Simulation summary

Task: estimate the PBEsol result for NbCrN2 [P4/mmm] (+3% uniaxial strain along [100]) (remark: doubtful).
Answer: E_strained − E_unstrained 10.32 meV per atom